tetragonal ordered Zr0.5Ti0.5Al3 (P4/mmm, No. 123) by AM05 → ΔHf -0.4 eV atom⁻¹
cubic ordered YSb0.25As0.75 (Pm-3m, No. 221) by r2SCAN → ΔHf -1.7 eV atom⁻¹
MnAl2Pd9 (P-3m1) by BEEF-vdW → ΔHf -0.5 eV atom⁻¹
rhombohedral ordered Cd0.2Hg0.6Zn0.2Se (R3m, No. 160) by optB88-vdW → ΔHf -0.4 eV atom⁻¹
B19 NbPt by r2SCAN+rVV10 → ΔHf -0.7 eV atom⁻¹
tetragonal CaGaP (P4/nmm, No. 129) by SevenNet-l3i5 (machine-learned potential) → ΔHf -0.7 eV atom⁻¹
rhombohedral Al4As4HgSe (R3m, No. 160) by LAK (remark: doubtful: it includes the strain energy of another functional's geometry) → ΔHf -0.5 eV atom⁻¹
cubic AsCu3S4 (P-43m, No. 215) by r2SCAN → ΔHf -0.3 eV atom⁻¹; vs experimental value: AsCu3S4 (phase not stated): formation enthalpy -172.2 kJ/mol (298 K, EMF)
orthorhombic B4NbZr (Pmmm, No. 47), 1 + 1 superlattice by SCAN → ΔHf -0.9 eV atom⁻¹
hexagonal Cu2In3PdY3 (P-62m, No. 189) by PBEsol → ΔHf -0.6 eV atom⁻¹
tetragonal BaBiLi (P4/nmm, No. 129) by r2SCAN → ΔHf -1.0 eV atom⁻¹
orthorhombic Ag2CdGeS2Te2 (Fmm2, No. 42) by PBEsol+D3(BJ) (remark: doubtful: it includes the strain energy of another functional's geometry) → ΔHf -0.1 eV atom⁻¹